Computed values

Compound	Symmetry	Method	Resistivity of a square wire of width 8 nm at room temperature [μΩ cm]
SrNiAsH2	P-6m2, #187	DFT-PBEsol	33.2